First-principles data

crystal, symmetry, system, method, lowest optical phonon frequency at Γ (imaginary shown as negative) [cm^-1], average electronic part of the relative permittivity, isotropically averaged refractive index n(λ → ∞)
SrMgZn₂F₈, "Cmmm, no. 65", (001) plane strained biaxially by +2.4%, r2SCAN meta-GGA, 54.07, 2.176, 1.475